Calculated properties

* amorphous Ga-Zn-O with Ga:Zn = 1:1, O atom (neighbours Zn at 1.84 Å (which has 4 O), Zn at 1.85 Å (4 O), Zn at 1.94 Å (4 O)), defect-free, quenched sample 1, 1 eV broadening, energy scale calibrated to ZnO's measured peak: r2SCAN with half a core hole (remark: not checked against measurements; a learned potential made the glass) peak cross-section of the O K-edge absorption (1st of 4 peaks) 1.06 Mb, peak cross-section of the O K-edge absorption (2nd of 4 peaks) 1.01 Mb, peak cross-section of the O K-edge absorption (3rd of 4 peaks) 0.54 Mb, peak cross-section of the O K-edge absorption (4th of 4 peaks) 0.46 Mb
* In-Ga-Zn oxide (amorphous, 2:2:1 metal atomic ratio), mean spectrum of 8 random O atoms, defect-free, quenched sample 5, 1 eV broadening, energy scale calibrated to ZnO's measured peak: r2SCAN with half a core hole (remark: not checked against measurements; a learned potential made the glass) peak cross-section of the O K-edge absorption (the only peak) 1.00 Mb
* amorphous Ga-Zn oxide (Ga:Zn = 2:1), O atom (neighbours Zn at 1.85 Å (which has 4 O), Ga at 1.86 Å (4 O), Ga at 1.88 Å (4 O)), defect-free, quenched sample 8, 1 eV broadening, energy scale calibrated to ZnO's measured peak: LAK with a full core hole on r2SCAN geometries (remark: not checked against measurements; a learned potential made the glass) peak cross-section of the O K-edge absorption (1st of 3 peaks) 1.01 Mb, peak cross-section of the O K-edge absorption (2nd of 3 peaks) 1.02 Mb, peak cross-section of the O K-edge absorption (3rd of 3 peaks) 0.40 Mb
* amorphous In-Ga-Zn oxide (In:Ga:Zn = 4:1:1), O atom (neighbours In at 2.12 Å (which has 6 O), In at 2.14 Å (5 O), In at 2.17 Å (6 O), In at 2.29 Å (6 O)), defect-free, quenched sample 5, 1 eV broadening, energy scale calibrated to ZnO's measured peak: r2SCAN with a full core hole (remark: not checked against measurements; a learned potential made the glass) peak cross-section of the O K-edge absorption (1st of 3 peaks) 1.11 Mb, peak cross-section of the O K-edge absorption (2nd of 3 peaks) 0.82 Mb, peak cross-section of the O K-edge absorption (3rd of 3 peaks) 0.93 Mb
* In-Ga-Zn oxide (amorphous, 1:3:6 metal atomic ratio), O atom (of a hydroxyl; neighbours Zn at 1.98 Å (which has 4 O), Zn at 2.15 Å (5 O), In at 2.33 Å (6 O); H at 0.983 Å; 0.98 Å from the defect) at interstitial H (charge +1; as a hydroxyl; nearest metals Zn at 2.4 Å, Zn at 2.4 Å, Zn at 2.5 Å, In at 2.8 Å and Ga at 2.8 Å), 1 eV broadening, energy scale calibrated to ZnO's measured peak: r2SCAN with half a core hole (remark: not checked against measurements; a learned potential made the glass; includes a lasting rearrangement of the glass) peak cross-section of the O K-edge absorption (1st of 2 peaks) 0.80 Mb, peak cross-section of the O K-edge absorption (2nd of 2 peaks) 1.70 Mb
* reduced-density amorphous InGaZnO4 (ρ = 5.24 g cm⁻³), O atom (neighbours Ga at 1.81 Å (which has 4 O), Zn at 2.01 Å (4 O), In at 2.08 Å (5 O)), defect-free, quenched sample 8, 1 eV broadening, energy scale calibrated to ZnO's measured peak: r2SCAN with a full core hole (remark: not checked against measurements; a learned potential made the glass) peak cross-section of the O K-edge absorption (1st of 5 peaks) 1.03 Mb, peak cross-section of the O K-edge absorption (2nd of 5 peaks) 0.76 Mb, peak cross-section of the O K-edge absorption (3rd of 5 peaks) 0.70 Mb, peak cross-section of the O K-edge absorption (4th of 5 peaks) 0.51 Mb, peak cross-section of the O K-edge absorption (5th of 5 peaks) 0.41 Mb
* amorphous In-Zn-O with In:Zn = 1:1, O atom (neighbours Zn at 1.96 Å (which has 4 O), In at 2.11 Å (5 O), In at 2.17 Å (4 O), In at 2.37 Å (6 O); 2.52 Å from the defect) at an O vacancy (charge +2; the missing O was bonded to 4 In; nearest metals In at 2.2 Å, In at 2.3 Å, In at 2.4 Å, In at 2.8 Å and Zn at 3.2 Å), 1 eV broadening, energy scale calibrated to ZnO's measured peak: r2SCAN with half a core hole (remark: not checked against measurements; a learned potential made the glass) peak cross-section of the O K-edge absorption (1st of 3 peaks) 1.13 Mb, peak cross-section of the O K-edge absorption (2nd of 3 peaks) 0.92 Mb, peak cross-section of the O K-edge absorption (3rd of 3 peaks) 0.64 Mb
* amorphous In-Zn-O with In:Zn = 5:1, O atom (neighbours Zn at 1.93 Å (which has 4 O), Zn at 1.99 Å (4 O), In at 2.07 Å (6 O)), defect-free, quenched sample 2, 1 eV broadening, energy scale calibrated to ZnO's measured peak: LAK with a full core hole on r2SCAN geometries (remark: not checked against measurements; a learned potential made the glass) peak cross-section of the O K-edge absorption (1st of 5 peaks) 0.89 Mb, peak cross-section of the O K-edge absorption (2nd of 5 peaks) 0.85 Mb, peak cross-section of the O K-edge absorption (3rd of 5 peaks) 0.51 Mb, peak cross-section of the O K-edge absorption (4th of 5 peaks) 0.40 Mb, peak cross-section of the O K-edge absorption (5th of 5 peaks) 0.40 Mb
* In-Ga-Zn oxide (amorphous, 1:2:1 metal atomic ratio), O atom (neighbours Ga at 1.79 Å (which has 3 O), Ga at 1.87 Å (4 O), Zn at 2.01 Å (4 O); 3.62 Å from the defect) at an O vacancy (charge +2; the missing O was bonded to 1 In, 1 Ga and 1 Zn; nearest metals In at 2.1 Å, Zn at 2.3 Å, Ga at 2.6 Å, Ga at 3.7 Å and Ga at 3.9 Å), 1 eV broadening, energy scale calibrated to ZnO's measured peak: r2SCAN with half a core hole (remark: not checked against measurements; a learned potential made the glass) peak cross-section of the O K-edge absorption (1st of 4 peaks) 0.97 Mb, peak cross-section of the O K-edge absorption (2nd of 4 peaks) 0.99 Mb, peak cross-section of the O K-edge absorption (3rd of 4 peaks) 1.04 Mb, peak cross-section of the O K-edge absorption (4th of 4 peaks) 0.71 Mb
* amorphous Ga2O3, O atom (neighbours Ga at 1.82 Å (which has 5 O), Ga at 1.82 Å (4 O), Ga at 1.93 Å (5 O)), defect-free, quenched sample 7, 1 eV broadening, energy scale calibrated to ZnO's measured peak: r2SCAN with half a core hole (remark: not checked against measurements; a learned potential made the glass) peak cross-section of the O K-edge absorption (1st of 3 peaks) 0.94 Mb, peak cross-section of the O K-edge absorption (2nd of 3 peaks) 1.05 Mb, peak cross-section of the O K-edge absorption (3rd of 3 peaks) 0.94 Mb
* amorphous Ga-Zn-O with Ga:Zn = 1:2, O atom (neighbours Ga at 1.82 Å (which has 4 O), Zn at 1.92 Å (4 O), Zn at 1.93 Å (4 O); 2.99 Å from the defect) at an O vacancy (charge 0; the missing O was bonded to 4 Zn; nearest metals Zn at 1.5 Å, Zn at 1.5 Å, Zn at 1.8 Å, Ga at 2.9 Å and Zn at 3.0 Å), 1 eV broadening, energy scale calibrated to ZnO's measured peak: r2SCAN with a full core hole (remark: not checked against measurements; a learned potential made the glass) peak cross-section of the O K-edge absorption (the only peak) 1.12 Mb
* In-Ga-Zn oxide (amorphous, 1:3:2 metal atomic ratio), O atom (of a hydroxyl; neighbours Ga at 1.83 Å (which has 4 O), Zn at 1.92 Å (4 O); H at 0.981 Å; 0.98 Å from the defect) at interstitial H (charge +1; as a hydroxyl; nearest metals Ga at 2.4 Å, Zn at 2.6 Å, Ga at 2.7 Å, Ga at 2.9 Å and Zn at 3.0 Å), 1 eV broadening, energy scale calibrated to ZnO's measured peak: r2SCAN with half a core hole (remark: not checked against measurements; a learned potential made the glass) peak cross-section of the O K-edge absorption (the only peak) 1.35 Mb
* In-Ga-Zn oxide (amorphous, 1:1:2 metal atomic ratio), O atom (neighbours Zn at 1.89 Å (which has 4 O), Ga at 1.92 Å (4 O), Ga at 1.95 Å (4 O), Zn at 2.09 Å (4 O)), defect-free, quenched sample 6, 1 eV broadening, energy scale calibrated to ZnO's measured peak: r2SCAN with half a core hole (remark: not checked against measurements; a learned potential made the glass) peak cross-section of the O K-edge absorption (1st of 2 peaks) 1.25 Mb, peak cross-section of the O K-edge absorption (2nd of 2 peaks) 1.18 Mb
* amorphous In-Ga-O with In:Ga = 1:5, O atom (neighbours Ga at 1.87 Å (which has 4 O), Ga at 1.89 Å (4 O), In at 2.11 Å (5 O); 2.23 Å from the defect) at an O vacancy (charge 0; the missing O was bonded to 3 Ga; nearest metals Ga at 1.5 Å, Ga at 1.6 Å, Ga at 2.3 Å, In at 3.1 Å and Ga at 3.4 Å), 1 eV broadening, energy scale calibrated to ZnO's measured peak: r2SCAN with half a core hole (remark: not checked against measurements; a learned potential made the glass) peak cross-section of the O K-edge absorption (1st of 3 peaks) 0.89 Mb, peak cross-section of the O K-edge absorption (2nd of 3 peaks) 1.18 Mb, peak cross-section of the O K-edge absorption (3rd of 3 peaks) 0.62 Mb
* amorphous In-Ga-O with In:Ga = 1:2, O atom (neighbours Ga at 1.88 Å (which has 5 O), Ga at 1.92 Å (5 O), In at 2.06 Å (5 O)), defect-free, quenched sample 8, 1 eV broadening, energy scale calibrated to ZnO's measured peak: LAK with a full core hole on r2SCAN geometries (remark: not checked against measurements; a learned potential made the glass) peak cross-section of the O K-edge absorption (1st of 3 peaks) 1.09 Mb, peak cross-section of the O K-edge absorption (2nd of 3 peaks) 0.82 Mb, peak cross-section of the O K-edge absorption (3rd of 3 peaks) 0.77 Mb
* amorphous In-Ga-Zn oxide (In:Ga:Zn = 1:4:1), O atom (neighbours Ga at 1.81 Å (which has 4 O), Ga at 1.88 Å (5 O), Zn at 2.07 Å (5 O)), defect-free, quenched sample 5, 1 eV broadening, energy scale calibrated to ZnO's measured peak: r2SCAN with a full core hole (remark: not checked against measurements; a learned potential made the glass) peak cross-section of the O K-edge absorption (1st of 4 peaks) 0.92 Mb, peak cross-section of the O K-edge absorption (2nd of 4 peaks) 0.96 Mb, peak cross-section of the O K-edge absorption (3rd of 4 peaks) 0.62 Mb, peak cross-section of the O K-edge absorption (4th of 4 peaks) 0.43 Mb
* amorphous In-Zn-O with In:Zn = 2:1, O atom (neighbours In at 2.03 Å (which has 5 O), In at 2.15 Å (6 O), In at 2.18 Å (6 O)), defect-free, quenched sample 5, 1 eV broadening, energy scale calibrated to ZnO's measured peak: LAK with a full core hole on r2SCAN geometries (remark: not checked against measurements; a learned potential made the glass) peak cross-section of the O K-edge absorption (1st of 4 peaks) 0.93 Mb, peak cross-section of the O K-edge absorption (2nd of 4 peaks) 0.69 Mb, peak cross-section of the O K-edge absorption (3rd of 4 peaks) 0.59 Mb, peak cross-section of the O K-edge absorption (4th of 4 peaks) 0.49 Mb
* amorphous Ga-Zn-O with Ga:Zn = 1:5, O atom (of a hydroxyl; neighbours Zn at 1.99 Å (which has 4 O), Zn at 2.00 Å (5 O), Zn at 2.07 Å (5 O); H at 1.008 Å; 1.01 Å from the defect) at interstitial H (charge +1; as a hydroxyl; nearest metals Zn at 2.4 Å, Zn at 2.5 Å, Zn at 2.5 Å, Zn at 2.6 Å and Zn at 2.8 Å), 1 eV broadening, energy scale calibrated to ZnO's measured peak: LAK with a full core hole on r2SCAN geometries (remark: not checked against measurements; a learned potential made the glass; includes a lasting rearrangement of the glass) peak cross-section of the O K-edge absorption (1st of 2 peaks) 0.93 Mb, peak cross-section of the O K-edge absorption (2nd of 2 peaks) 1.36 Mb
* amorphous In-Ga-Zn oxide (In:Ga:Zn = 5:1:3), O atom (of a hydroxyl; neighbours Ga at 1.97 Å (which has 4 O), In at 2.16 Å (5 O), Zn at 2.35 Å (5 O); H at 0.994 Å; 0.99 Å from the defect) at interstitial H (charge +1; as a hydroxyl; nearest metals Ga at 2.3 Å, In at 2.5 Å, Ga at 2.8 Å, In at 2.9 Å and Zn at 3.0 Å), 1 eV broadening, energy scale calibrated to ZnO's measured peak: r2SCAN with a full core hole (remark: not checked against measurements; a learned potential made the glass; includes a lasting rearrangement of the glass) peak cross-section of the O K-edge absorption (1st of 2 peaks) 1.31 Mb, peak cross-section of the O K-edge absorption (2nd of 2 peaks) 1.05 Mb
* amorphous In-Ga oxide (In:Ga = 2:1), O atom (neighbours Ga at 1.86 Å (which has 4 O), In at 2.25 Å (5 O), In at 2.35 Å (6 O), In at 2.41 Å (6 O); 2.4 Å from the defect) at an O vacancy (charge 0; the missing O was bonded to 1 In and 2 Ga; nearest metals Ga at 1.7 Å, Ga at 2.0 Å, In at 2.4 Å, In at 2.9 Å and Ga at 3.7 Å), 1 eV broadening, energy scale calibrated to ZnO's measured peak: LAK with a full core hole on r2SCAN geometries (remark: not checked against measurements; a learned potential made the glass; it may ionize in a larger cell) peak cross-section of the O K-edge absorption (1st of 3 peaks) 1.32 Mb, peak cross-section of the O K-edge absorption (2nd of 3 peaks) 0.69 Mb, peak cross-section of the O K-edge absorption (3rd of 3 peaks) 0.45 Mb
* In-Ga-Zn oxide (amorphous, 2:3:1 metal atomic ratio), O atom (neighbours In at 2.07 Å (which has 5 O), In at 2.13 Å (6 O), In at 2.14 Å (6 O), In at 2.30 Å (6 O)), defect-free, quenched sample 4, 1 eV broadening, energy scale calibrated to ZnO's measured peak: r2SCAN with half a core hole (remark: not checked against measurements; a learned potential made the glass) peak cross-section of the O K-edge absorption (1st of 4 peaks) 1.36 Mb, peak cross-section of the O K-edge absorption (2nd of 4 peaks) 0.84 Mb, peak cross-section of the O K-edge absorption (3rd of 4 peaks) 0.88 Mb, peak cross-section of the O K-edge absorption (4th of 4 peaks) 0.64 Mb
* amorphous In2O3, O atom (neighbours In at 2.09 Å (which has 6 O), In at 2.12 Å (6 O), In at 2.16 Å (6 O), In at 2.26 Å (6 O)), defect-free, quenched sample 6, 1 eV broadening, energy scale calibrated to ZnO's measured peak: LAK with a full core hole on r2SCAN geometries (remark: not checked against measurements; a learned potential made the glass) peak cross-section of the O K-edge absorption (1st of 2 peaks) 0.98 Mb, peak cross-section of the O K-edge absorption (2nd of 2 peaks) 0.84 Mb
* In-Ga-Zn oxide (amorphous, 1:1:4 metal atomic ratio), O atom (neighbours Zn at 1.96 Å (which has 4 O), Zn at 2.04 Å (4 O), Zn at 2.05 Å (4 O), In at 2.14 Å (5 O); 2.43 Å from the defect) at an O vacancy (charge +2; the missing O was bonded to 1 In and 3 Zn; nearest metals Zn at 1.8 Å, Zn at 2.0 Å, Zn at 2.2 Å, In at 2.4 Å and Ga at 3.5 Å), 1 eV broadening, energy scale calibrated to ZnO's measured peak: r2SCAN with a full core hole (remark: not checked against measurements; a learned potential made the glass) peak cross-section of the O K-edge absorption (1st of 2 peaks) 1.27 Mb, peak cross-section of the O K-edge absorption (2nd of 2 peaks) 0.58 Mb
* amorphous In-Zn oxide (In:Zn = 1:5), O atom (neighbours Zn at 1.90 Å (which has 4 O), Zn at 1.93 Å (4 O), Zn at 1.95 Å (4 O), Zn at 1.97 Å (4 O)), defect-free, quenched sample 5, 1 eV broadening, energy scale calibrated to ZnO's measured peak: LAK with a full core hole on r2SCAN geometries (remark: not checked against measurements; a learned potential made the glass) peak cross-section of the O K-edge absorption (1st of 3 peaks) 0.95 Mb, peak cross-section of the O K-edge absorption (2nd of 3 peaks) 0.49 Mb, peak cross-section of the O K-edge absorption (3rd of 3 peaks) 0.51 Mb
* amorphous In-Ga-Zn oxide (In:Ga:Zn = 2:1:1), O atom (neighbours Ga at 1.89 Å (which has 4 O), Zn at 2.02 Å (4 O), In at 2.27 Å (6 O), In at 2.35 Å (6 O)), defect-free, quenched sample 6, 1 eV broadening, energy scale calibrated to ZnO's measured peak: r2SCAN with half a core hole (remark: not checked against measurements; a learned potential made the glass) peak cross-section of the O K-edge absorption (1st of 2 peaks) 0.93 Mb, peak cross-section of the O K-edge absorption (2nd of 2 peaks) 1.17 Mb
* In-Ga-Zn oxide (amorphous, 4:2:3 metal atomic ratio), O atom (neighbours Ga at 1.92 Å (which has 4 O), In at 2.03 Å (4 O), In at 2.11 Å (5 O), Zn at 2.38 Å (5 O)), defect-free, quenched sample 6, 1 eV broadening, energy scale calibrated to ZnO's measured peak: LAK with a full core hole on r2SCAN geometries (remark: not checked against measurements; a learned potential made the glass) peak cross-section of the O K-edge absorption (1st of 3 peaks) 0.70 Mb, peak cross-section of the O K-edge absorption (2nd of 3 peaks) 0.92 Mb, peak cross-section of the O K-edge absorption (3rd of 3 peaks) 0.30 Mb
* In-Ga-Zn oxide (amorphous, 3:1:1 metal atomic ratio), O atom (neighbours Zn at 1.84 Å (which has 3 O), Zn at 1.89 Å (4 O), In at 2.07 Å (5 O); 2.65 Å from the defect) at an O vacancy (charge 0; the missing O was bonded to 3 In and 1 Zn; nearest metals In at 1.8 Å, In at 2.1 Å, Zn at 2.4 Å, In at 2.4 Å and Ga at 2.9 Å), 1 eV broadening, energy scale calibrated to ZnO's measured peak: r2SCAN with a full core hole (remark: not checked against measurements; a learned potential made the glass) peak cross-section of the O K-edge absorption (1st of 4 peaks) 0.92 Mb, peak cross-section of the O K-edge absorption (2nd of 4 peaks) 1.00 Mb, peak cross-section of the O K-edge absorption (3rd of 4 peaks) 0.35 Mb, peak cross-section of the O K-edge absorption (4th of 4 peaks) 0.61 Mb
* amorphous Ga-Zn-O with Ga:Zn = 5:1, O atom (neighbours Ga at 1.84 Å (which has 4 O), Ga at 1.86 Å (4 O), Zn at 1.99 Å (4 O)), defect-free, quenched sample 4, 1 eV broadening, energy scale calibrated to ZnO's measured peak: LAK with a full core hole on r2SCAN geometries (remark: not checked against measurements; a learned potential made the glass) peak cross-section of the O K-edge absorption (1st of 3 peaks) 1.36 Mb, peak cross-section of the O K-edge absorption (2nd of 3 peaks) 0.45 Mb, peak cross-section of the O K-edge absorption (3rd of 3 peaks) 0.42 Mb